Simulation summary

Formula	Case	Method	Remark	Result
bare bixbyite In2O3(111)	reaction InCl3(PMe3)2* + 3 H* (on O) → In vacancy holding 3 H + InCl3(PMe3)2(g) at a top In atom (originally bonded to 5 O), 1.78 nm² cell	rev-vdW-DF2//r2SCAN+rVV10	not checked against measurements; a state may be metastable	desorption energy of the etch product 2.14 eV
gas-phase ion-pair formation e⁻ + Te(OH)(OMe) → Te(OH)⁻ + OCH3⁺ (rearranged) + e⁻	-	PBE0-D3(BJ)//ωB97X-D3(BJ)	not checked against measurements	thermochemical threshold energy at 0 K 7.82 eV
AlN in the flat-layer P6_3/mmc-type hexagonal structure (planarity imposed), 8.33% of cation sites occupied by Yb	stress-free, one quasi-random Al44Yb4N48 cell	DFT (PBEsol)	not checked against measurements	energy relative to the wurtzite phase 168.6 meV per formula unit
InGaZnO4 with an amorphous structure	O atom (bonded to 1 In, 1 Ga and 1 Zn; 3.16 Å from the defect) at an O vacancy holding one H (charge -1; as H on metal; the missing O was bonded to 2 In and 2 Zn; nearest metals In at 2.0 Å, Zn at 2.0 Å, In at 2.5 Å, Zn at 2.8 Å and Ga at 3.6 Å)	r2SCAN meta-GGA	not checked against measurements; a learned potential made the glass; it may ionize in a larger cell; metals trap two of the electrons, and in HSE06 such forms are almost never as stable as charge +1; without the cell's charged background, about 0.2 eV higher per unit of positive charge; with the core hole its sign may differ	initial-state O 1s binding-energy shift (relative to its element's mean in the defect-free film) -0.24 eV; initial-state O 1s binding-energy shift (relative to the same atom without the defect) 0.09 eV
clean Mo(110) surface	Zn atom (bonded to 4 Mo of the surface) of the adsorbed product of the step ZnEt* → Zn* + Et* (earlier: ZnEt2 dissociates at its bond to Et), coverage 0.89 per nm²	PBEsol ΔSCF on r2SCAN+rVV10 geometries	not checked against measurements; the product may have lower forms	core-level Zn 2p3/2 binding-energy shift (relative to Zn bonded to 2 C in gaseous ZnEt2, after adding the adsorbate-free surface's work function) -2.48 eV
zinc blende Al0.83Sc0.17N with In on 16.7% of the cation sites	stress-free, one quasi-random Al32Sc8In8N48 cell	DFT-LDA	not checked against measurements	energy relative to the wurtzite phase 54.5 meV per formula unit
the aqueous cleavage of the Si-N bond of Si(NH2)2F-NHSiH3 (a cluster model of silicon nitride) by two HF	3 further explicit waters, etchant at 1 mol/L, its parts already together, associative path	ωB97M-V/C-PCM//B3LYP-D4	this method missed its lab check	Gibbs energy of the fourth transition state relative to the separated reactants (2 H transfers, 25 °C) -59.8 kJ/mol; Gibbs energy of the fourth intermediate relative to the separated reactants (adduct, 25 °C) -77.9 kJ/mol; Gibbs energy of the fifth transition state relative to the separated reactants (Si-N breaks, 25 °C) -59.9 kJ/mol; Gibbs energy of the product complex relative to the separated reactants (25 °C) -142.4 kJ/mol
amorphous 1:3:2 indium-gallium-zinc oxide	O atom (neighbours Ga at 1.95 Å (which has 4 O), Zn at 2.01 Å (4 O), Zn at 2.11 Å (4 O), In at 2.21 Å (6 O); 2.56 Å from the defect) at interstitial H (charge 0; as H on metal; nearest metals Zn at 1.6 Å, Ga at 2.5 Å, Zn at 2.8 Å, Ga at 3.0 Å and In at 3.2 Å)	r2SCAN meta-GGA	a learned potential made the glass; the structure isn't a minimum in HSE06; this form is never the stable one in HSE06	isotropic ¹⁷O hyperfine coupling -56.0 MHz; principal ¹⁷O hyperfine value (smallest in size) -31.0 MHz; principal ¹⁷O hyperfine value (middle in size) -32.0 MHz; principal ¹⁷O hyperfine value (largest in size) -104 MHz
gas-phase silyl group transfer between HfCl4 and Si2H6 producing Hf(SiH3)Cl3 and SiH3Cl	-	ωB97X-D3(BJ)	-	Hf-Si distance (new bond in the first product) 2.69 Å; Hf-Si Mayer bond order (new bond in the first product) 0.97; Hirshfeld charge on the Hf in the first product 0.60 e; Si-Cl distance (new bond in the second product) 2.05 Å; Si-Cl Mayer bond order (new bond in the second product) 1.13; Hirshfeld charge on the Si in the second product 0.34 e
isolated neutral Sr–Rh atom pair	lowest electronic state found, spin-unrestricted	scalar-relativistic r2SCAN	-	expectation value of S² (2.2 Å apart) 0.76
single W adatom supported on a MoSe2 monolayer sheet	unreacted with the surface	DFT (PBEsol)	the same calculation in r2SCAN+rVV10 missed its lab check; rests on an intact structure that is metastable against reacting with the surface	binding energy against the free atom (positive if bound) 1.94 eV
the aqueous equilibrium [Mn(H2O)6]²⁺ + C6H4N3⁻ ⇌ [Mn(C6H4N3)(H2O)5]⁺ + H2O	ligand, in any protonation state: benzotriazole	LC-ωPBE-D3(BJ)/SMD//B3LYP-D4 with no outer waters	the same calculation in ωB97M-V/SMD missed its lab check; the method's mean absolute error on like measurements is 8.8 log units; a structure keeps a stray imaginary mode	log10 of the binding constant at 25 °C 6.7
polar orthorhombic (Pca21) HfO2 with La on 3.12% of the cation sites and Ta on 3.12% of the cation sites	stress-free, one quasi-random Hf30LaTaO64 cell	DFT-LDA	not checked against measurements	mean optical permittivity 5.19
α-cristobalite SiO2(101) with 4.9 Q³ silanols/nm²	C atom (in CH4AlO; bonded to 3 H and Al) of the adsorbed product of the step O-AlMe2* + H2O → O-AlMe(OH)* + CH4 (earlier: AlMe3 monomer binds at O-H and loses Me as CH4), coverage 0.61 per nm²	r2SCAN ΔSCF on r2SCAN+rVV10 geometries	its lab check passed, but had no case like this; the product may have lower forms	core-level C 1s binding energy (from the vacuum level of the adsorbate-free surface, calibrated to one measured line) 289.11 eV
the gas-phase dissociative ionization e⁻ + InMe2(NEtMe) → InMe2⁺ + NEtMe + 2 e⁻	-	ωB97M-V//ωB97X-D3(BJ)	not checked against measurements	thermochemical threshold energy at 0 K 8.48 eV
amorphous 3:1:2 indium-gallium-zinc oxide	O atom (bonded to 4 Zn; 3.40 Å from the defect) at an O vacancy holding one H (charge +1; as H on metal; the missing O was bonded to 2 In and 2 Zn; nearest metals Zn at 1.8 Å, In at 2.1 Å, In at 2.5 Å, Zn at 2.6 Å and In at 3.1 Å)	r2SCAN meta-GGA	not checked against measurements; a learned potential made the glass; without the cell's charged background, about 0.2 eV higher per unit of positive charge; with the core hole its sign may differ	initial-state O 1s binding-energy shift (relative to its element's mean in the defect-free film) 0.34 eV; initial-state O 1s binding-energy shift (relative to the same atom without the defect) -0.08 eV
Si0.5Ge0.5(100)-(2×1), with one Cl on each dimer atom	etch step Cl(g) → Cl (on its neighbour Si), with the surface's Ge-Si parted (the first reaction of Cl• near the Ge-Si dimer bond of (*Si)2(*SiCl)GeCl), at a site where one Si atom starts bonded to Cl at 2.04, Ge at 2.38, Ge at 2.39, Ge at 2.46 Å, 1.22 nm² cell	HSE06-D3(BJ)//r2SCAN+rVV10	not checked against measurements; a structure isn't fully relaxed; its electronic state is in doubt; one random arrangement of the alloy; without the halogen atom's spin-orbit coupling	reaction energy (from the separated reactants to the product) -1.52 eV
CH3C(CH)C(CH2)CH2* → CH3C(C)C(CH2)CH2* + H* on Ru(10-15)	-	rev-vdW-DF2	-	C-H distance in the transition state (breaking bond) 1.42 Å; magnitude of the transition state's imaginary frequency (rigid slab) 536 cm-1; net Bader charge on the adsorbate in the transition state -0.81 e; zero-point correction to the forward barrier -0.14 eV
interstitial F at the asymmetric 52.2° grain boundary (3 -4 0)/(2 -11 10) (Σ75) in fcc Cu	site ranked 9 of 62 from the most stable by a learned potential, 1.04 solute atoms per nm²	LAK + Landauer transport	the same calculation in r2SCAN missed its lab check on pure metals' clean boundaries	specific resistance added to the clean boundary's 0.093 fΩ m²; specific resistance 0.295 fΩ m²; mean electron reflection probability 25.6 %; Landauer conductance per area 0.8680 ×10¹⁵ S/m²
single interstitial In atom in a-Al2O3	charge +1, Fermi level at mid-gap, mean over cells' lowest sites	r2SCAN+rVV10 on r2SCAN geometries	not checked against measurements; a learned potential made the glass	solution energy (against bulk In) 1.11 eV; solution energy (against a free In atom) -1.54 eV
SO2 adsorbed on the clean, buckled-dimer Si(100)-p(2×2) surface	coverage 0.85 per nm², intact	ωB97M-V//r2SCAN+rVV10	the same calculation in r2SCAN+rVV10 missed its lab check	adsorption energy (negative if bound) -3.14 eV
amorphous oxide of In and Ga in the atomic ratio 1:1	In atom (bonded to 5 O at 2.13 to 2.34 Å), defect-free, quenched sample 3	r2SCAN meta-GGA	such values missed their lab check, which had only other elements; a learned potential made the glass	quadrupole coupling C_Q of ¹¹⁵In 286 MHz; field-gradient asymmetry η 0.62
3C-SiC (F-43m) with In on 0.926% of the C sites (4.5×10²⁰ cm⁻³)	periodic array of neutral dopants, at the undoped r2SCAN lattice, no spin-orbit coupling	LAK on r2SCAN geometries	not checked against measurements	shift of the valence band edge on doping (aligned at the host's cores) -0.065 eV; spectral weight kept by the valence band edge 90 %; share of the valence band edge on In 0.4 %; spin splitting of the valence band edge (minority minus majority) 0.007 eV; shift of the conduction band edge on doping (aligned at the host's cores) -0.006 eV; spectral weight kept by the conduction band edge 97 %
distorted cubic TaN(100) without adsorbates	I atom (bonded to Ta of the surface) of reacted SiH2I2 (split into H2ISi (on Ta) and I (on Ta)), coverage 0.65 per nm²	r2SCAN ΔSCF on r2SCAN+rVV10 geometries	its lab check passed, but had no case like this; the thin slab distorts; the surface is metastable, as it has a lower form; the slab is probably too thin, so it may be 0.4 eV off; other products may be lower	core-level I 3d5/2 binding energy (from the Fermi level, calibrated to one measured line) 619.52 eV
zinc oxide	C on the O site, charge 0, spin 1, about C1 symmetry, nucleus: Zn with 3 O at 1.95 to 1.99 Å and 1 C at 2.04 Å, 2.04 Å from the atom with the most spin	PBEsol on HSE06 geometries	-	quadrupole coupling eQVzz/h of ⁶⁷Zn 8.97 MHz; net spin on the atom (in its Voronoi cell) 0.115 electrons
amorphous Al2O3 with 7.2×10¹⁴ OH/cm²	reaction O-[C6H15Si]* + MoO2Cl2 → O-MoOCl2(O[C6H15Si])* at a full inhibitor layer of butyl(dimethylamino)dimethylsilane (bound by SiMe2(nBu)(NMe2) + H* → SiC6H15* + C2H7N; 2.7 per nm²), less one molecule per cell,, 1.11 nm² cell	HSE06-D3(BJ)//r2SCAN+rVV10	not checked against measurements; an unconfirmed saddle; one patch of a glass that a learned potential made; the reference layer relaxed to a lower form; the slab has a lower form	transition-state energy (relative to the separated reactants) 0.15 eV; activation barrier (from the adsorbed state) 1.31 eV
electron-impact ion-pair formation from gas-phase Al(NCO)2 yielding Al(NCO)⁺ and NCO⁻	-	PBE0-D3(BJ)//ωB97X-D3(BJ)	not checked against measurements	thermochemical threshold energy at 0 K 8.93 eV
isolated neutral Ge–Mo atom pair	lowest electronic state found, head-on collision, by centre-of-mass energy	scalar-relativistic ωB97M-V	not checked against measurements	distance of closest approach (at 1 eV) 1.868 Å; distance of closest approach (at 3 eV) 1.766 Å; distance of closest approach (at 10 eV) 1.587 Å; distance of closest approach (at 30 eV) 1.368 Å; distance of closest approach (at 100 eV) 1.094 Å; distance of closest approach (at 300 eV) 0.846 Å
amorphous Ga2O3	O atom (neighbours Ga at 1.83 Å (which has 3 O), Ga at 1.85 Å (4 O), Ga at 1.85 Å (4 O); 3.69 Å from the defect) at an O vacancy holding one H (charge 0; as H on metal; the missing O was bonded to 3 Ga; nearest metals Ga at 1.7 Å, Ga at 1.8 Å, Ga at 2.4 Å, Ga at 3.0 Å and Ga at 3.2 Å)	LAK on r2SCAN geometries	not checked against measurements; a learned potential made the glass; this form is never the stable one in HSE06	isotropic ¹⁷O hyperfine coupling -55.6 MHz; principal ¹⁷O hyperfine value (smallest in size) -40.0 MHz; principal ¹⁷O hyperfine value (middle in size) -40.2 MHz; principal ¹⁷O hyperfine value (largest in size) -86.4 MHz
pre-reactive complex in the gas-phase reaction of NbCl5 with (CH3)3CNH2 forming Nb((CH3)3CNH)Cl4 and HCl	singlet	PBE0-D3(BJ)//ωB97X-D3(BJ)	not checked against measurements	enthalpy at 298 K relative to the separated reactants -114.2 kJ/mol
Al–CH3CH(CH2)CH3 bond scission in Al(CH3CH(CH2)CH3)(Me-amd)* yielding Al(Me-amd)* + CH3CH(CH2)CH3* on RhAl(110) with Al/Rh termination	Me-amd: N,N'-dimethylacetamidinate	rev-vdW-DF2	-	Al-C distance in the transition state (breaking bond) 2.62 Å; magnitude of the transition state's imaginary frequency (rigid slab) 53 cm-1; net Bader charge on the adsorbate in the transition state 0.91 e; zero-point correction to the forward barrier -0.01 eV
Bi adatom on free-standing 1H-MoS2 monolayer with a θ = 21.8° 5-7 tilt GB featuring Mo-Mo bonds	where it lands	r2SCAN+rVV10	-	Bader charge of Bi 0.91 e; Hirshfeld moment of Bi 0.00 μB; net spin moment 1 μB; shortest Bi-Mo distance 2.86 Å